Calculated properties

cubic Tl2CeNpO6 (space group Fm-3m) | r2SCAN | shortest Np–O bond length: 2.07 Å | shortest Ce–O bond length: 2.26 Å | shortest Tl–O bond length: 3.06 Å
orthorhombic Mg2Al (space group Cmcm) | r2SCAN | shortest Mg–Al bond length: 2.93 Å